Computed values

Q: What does HSE06 give for a Ga3BNAs3(010) slab [Cm] (t_film = 9.1 Å)?
A: The computed lowest direct band-gap energy E_dir is 1.346 eV.

Q: What does HSE06 give for a (11-20) slab of Ga4N3P (around 8 Å in thickness, indices relative to the ordered structure's axes)?
A: The computed lowest direct band-gap energy E_dir is 1.265 eV.

Q: What does PBEsol give for K2HOBr [P21/m]?
A: The computed lowest direct band-gap energy E_dir is 3.591 eV.

Task: estimate the HSE06 result for a HgZn3STe3(11-20) slab [P3m1] (t_film = 6.4 Å).
Answer: computed lowest direct band-gap energy E_dir 2.466 eV